We ran HSE06 on a neutral O-site vacancy (next to 1 Ga, 1 Sb and 1 Ta) in orthorhombic Ga2TaSbO8 (Cmmm, orthorhombic) (24-atom supercell, referenced to the pure elements) (remark: doubtful: it includes the strain energy of another functional's geometry) and found that its formation energy E_f is 3.6 eV.

We ran r2SCAN+SOC on neutral Ge on the As site (5-fold site) in tetragonal La2Ir4GeAs3 (P-4m2, tetragonal) (30-atom supercell, referenced to the pure elements) (remark: doubtful: it includes the strain energy of another functional's geometry) and found that its formation energy E_f is -0.1 eV.

When a neutral Ta-site vacancy (site 1 of 2) in rhombohedral ZrTa3C4 (R-3m, rhombohedral) (32-atom supercell, referenced to the pure elements) is calculated with PET-OMAD-S (machine-learned potential), the formation energy E_f is 5.8 eV.

We ran AM05 on a neutral Br-site vacancy in trigonal Cs2ScCoBr6 (P-3m1, trigonal) (30-atom supercell, referenced to the pure elements) (remark: doubtful: it includes the strain energy of another functional's geometry) and found that its formation energy E_f is 3.4 eV.

We ran PBEsol on a neutral Pd-on-Sn antisite in Pd3AuSn2Sb6 (R-3) (24-atom cell, from the pure elements) and found that its formation energy E_f is 0.7 eV.

When a neutral Pd-site vacancy (11-fold site) in tetragonal Pd5SnSe (P4/mmm, tetragonal) (28-atom supercell, referenced to the pure elements) is calculated with r2SCAN, the formation energy E_f is 0.4 eV.

We ran optB88-vdW on neutral Mg on the Sr site in cubic Sr3MgP (Pm-3m, cubic) (40-atom supercell, referenced to the pure elements) and found that its formation energy E_f is 1.1 eV.

We ran SG4 on a neutral Zn-site vacancy in cubic ScPdZn4 (F-43m, cubic) (24-atom supercell, referenced to the pure elements) (remark: doubtful: it includes the strain energy of another functional's geometry) and found that its formation energy E_f is 0.2 eV.

We ran r2SCAN on a neutral Te-site vacancy (site 1 of 4) in monoclinic ordered Mg0.375Zn0.625Se0.5Te0.5 (Pm, monoclinic) (32-atom supercell, referenced to the pure elements) and found that its formation energy E_f is 3.3 eV.

We ran PBEsol on a neutral La-site vacancy in cubic CaLaCo4 (F-43m, cubic) (24-atom supercell, referenced to the pure elements) and found that its formation energy E_f is 2.3 eV.

When a neutral Al-site vacancy (site 2 of 7) in triclinic ordered Ga0.125Al0.875Sb (P1, triclinic) (48-atom supercell, referenced to the pure elements) is calculated with optB88-vdW (remark: doubtful: it includes the strain energy of another functional's geometry), the formation energy E_f is 2.6 eV.

When a neutral Al-site vacancy (12-fold site) in tetragonal Ti2Co3Al3 (P4mm, tetragonal) (32-atom supercell, referenced to the pure elements) is calculated with r2SCAN-L (remark: doubtful: it includes the strain energy of another functional's geometry), the formation energy E_f is 2.1 eV.

When a neutral O-site vacancy (next to 1 Ta) in tetragonal Sr2TaO4 (I4/mmm, tetragonal) (35-atom supercell, referenced to the pure elements) is calculated with HSE06 (remark: doubtful: it includes the strain energy of another functional's geometry), the formation energy E_f is 5.5 eV.

We ran MACE-MPA-0 (machine-learned potential) on neutral Cd on the Se site (next to 2 Cd and 4 Sn) in tetragonal CdSn4Se5 (I4, tetragonal) (30-atom supercell, referenced to the pure elements) and found that its formation energy E_f is 1.4 eV.

When a neutral H interstitial defect in trigonal Cs2LaLuS4 (P-3m1, trigonal) (32-atom supercell, referenced to the pure elements) is calculated with MACE-MPA-0 (machine-learned potential), the formation energy E_f is 1.0 eV.

We ran HSE06 on a neutral O interstitial defect in hexagonal SrLaPt2P2 (P6_3/mmc, hexagonal) (36-atom supercell, referenced to the pure elements) (remark: doubtful: it includes the strain energy of another functional's geometry) and found that its formation energy E_f is -2.6 eV.

When a neutral Zn-site vacancy (site 4 of 4) in monoclinic ordered Hg0.2Zn0.8S0.8Se0.2 (Cm, monoclinic) (30-atom supercell, referenced to the pure elements) is calculated with PET-OMat-S (machine-learned potential), the formation energy E_f is 3.7 eV.

We ran PBEsol on a neutral Cu-site vacancy (site 2 of 2) in hexagonal AgCu6In (P-6m2, hexagonal) (24-atom supercell, referenced to the pure elements) and found that its formation energy E_f is 0.8 eV.

When neutral Ge on the S site in tetragonal Ni5GeS2 (I4/mmm, tetragonal) (32-atom supercell, referenced to the pure elements) is calculated with r2SCAN (remark: doubtful: it includes the strain energy of another functional's geometry), the formation energy E_f is 1.4 eV.

When a neutral Sr vacancy (site 2 of 2) in SrCu (Pnma) (32-atom cell, Sr-rich) is calculated with r2SCAN+SOC (remark: doubtful: it includes the strain energy of another functional's geometry), the formation energy E_f is 1.8 eV.

When a neutral Al-site vacancy (site 1 of 6) in orthorhombic GaAl6P2As5 (Imm2, orthorhombic) (28-atom supercell, referenced to the pure elements) is calculated with HSE06 (remark: doubtful: it includes the strain energy of another functional's geometry), the formation energy E_f is 4.0 eV.

When neutral Ir on the Mg site (next to 3 Ir and 5 Rh) in rhombohedral Mg4IrRh3 (R-3m, rhombohedral) (32-atom supercell, referenced to the pure elements) is calculated with HSE06 (remark: doubtful: it includes the strain energy of another functional's geometry), the formation energy E_f is 1.4 eV.

We ran r2SCAN on the neutral O self-interstitial in monoclinic LaScGe2O7 (C2, monoclinic) (33-atom supercell, referenced to the pure elements) and found that its formation energy E_f is 1.3 eV.

We ran MACE-MPA-0 (machine-learned potential) on a neutral Hf vacancy in Hf2Cr3Mn (R-3m) (24-atom cell, from the pure elements) and found that its formation energy E_f is 4.2 eV.